DFT results

optB88-vdW//rev-vdW-DF2 predicts that the reaction Ta(CH3O)5(g) + 2 SiH4(g) → TaSi2(s) + 5 CO(g) + 23/2 H2(g) (remark: this method missed its lab check, putting depositions too far uphill) has a reaction energy without zero-point or thermal corrections of 10.29 eV, a free energy of reaction, ΔG_r, at 200 °C and a partial pressure of 1 bar for each gas of 0.25 eV, a free energy of reaction, ΔG_r, at 300 °C and a partial pressure of 1 bar for each gas of -1.43 eV and a free energy of reaction, ΔG_r, at 400 °C and a partial pressure of 1 bar for each gas of -3.12 eV.